Q: What does DFT-r2SCAN give for a (201) slab of LaIrO3 (Pnma, no. 62)?
A: The ionization energy is 3.53 eV.